DFT results

Formula	Space group	Method	Density of states within about 0.2 eV of the Fermi level [states/eV per atom]	Shear modulus (Hill average) [GPa]	Young's modulus (Hill average) [GPa]	Drude plasma energy (mean over directions) [eV]	Resistivity times mean free path, ρλ (mean over directions) [10⁻¹⁶ Ω m²]	Poisson's ratio (Hill average)
orthorhombic Co₂MoNb₃	Fmm2	GGA-PBEsol	0.944	81.26	218.2	3.333	13.11	0.343